crystal  symmetry  system  functional  remark  electron affinity [eV]  experiment
GST124  -  neutral Te-on-Ge antisite in a sheet, 28-atom simulation cell  BLYP  doubtful  3.7  -
(11-20)-oriented trigonal InGaP$_2$ surface  P3m1  4.0-Å-thick slab  r²SCAN  -  3.7  -
ordered Mg<sub>0.5</sub>Cd<sub>0.5</sub>Cl<sub>2</sub>  -  two-dimensional crystal  PBEsol  -  3.6  -
Sc$_2$PCl$_2$I  -  Br-on-I substitution in a sheet, 1-in-4 replacement  PBEsol  -  3.7  -
In2TeSe  R3m  sheet, 2 layers  PBE+D3(BJ)  doubtful  4.3  -
(100)-oriented orthorhombic In$_5$Sb$_4$Bi surface  Imm2  4.7-Å-thick slab  AM05  -  3.4  -
(111)-oriented cuprite-type silver oxide surface  -  5.4-Å-thick slab  LDA  -  5.1  -
(010)-oriented monoclinic zirconia surface  P2$_1$/c  5.2-Å-thick slab  HSE06@PBE  -  1.4  ZrO2 (phase not stated): electron affinity 2.07 eV